Computed values

Task: estimate the PBEsol+DMFT result for the Ta$_{2}$MnFe(110) surface [P4/mmm, no. 123] (4.3 Å film).
Answer: largest local d moment surviving at long times in the paramagnet 0.815 μB, largest instantaneous d-shell magnetic moment 2.139 μB and QP mass enhancement 1.492

Q: What does PBEsol+DMFT give for ordered Ta$_{0.5}$Nb$_{0.5}$WCo$_{6}$ [Fmm2, no. 42]?
A: The largest local d moment surviving at long times in the paramagnet is 0.366 μB, the largest instantaneous d-shell magnetic moment is 1.734 μB and the QP mass enhancement is 1.551.

Task: estimate the PBEsol+DMFT result for a neutral Sc-on-K antisite in K2ScRuO6 [Fm-3m] (40-atom cell).
Answer: largest local d moment surviving at long times in the paramagnet 1.215 μB and largest instantaneous d-shell magnetic moment 1.987 μB

Q: What does PBEsol+DMFT give for Pb at the Al position (next to 7 Al, 6 Fe and 1 La) in LaFe$_{5}$Al$_{7}$ [C2, no. 5] (1 in 14)?
A: The largest local d moment surviving at long times in the paramagnet is 1.685 μB and the largest instantaneous d-shell magnetic moment is 2.262 μB.

Task: estimate the PBEsol+DMFT result for Fe substituting for Co (site 1 of 2) in Co3B2O6 [Pnnm] (1 in 12) (remark: not the ground state).
Answer: largest local d moment surviving at long times in the paramagnet 3.864 μB and largest instantaneous d-shell magnetic moment 3.884 μB

Q: What does PBEsol+DMFT give for a neutral O-site vacancy (3-fold site) in BaVS$_{2}$O$_{8}$ [R-3, no. 148] (36-atom cell)?
A: The largest local d moment surviving at long times in the paramagnet is 2.964 μB and the largest instantaneous d-shell magnetic moment is 3.017 μB.

Q: What does PBEsol+DMFT give for Pb at the Pd position (site 1 of 2) in TiAl3-type VPd$_{3}$ (1 in 24)?
A: The largest local d moment surviving at long times in the paramagnet is 1.421 μB and the largest instantaneous d-shell magnetic moment is 2.358 μB.

Q: What does PBEsol+DMFT give for Ta2NbCo2Mo4 [C2/m]?
A: The largest local d moment surviving at long times in the paramagnet is 0.614 μB, the largest instantaneous d-shell magnetic moment is 1.750 μB and the QP mass enhancement is 1.555.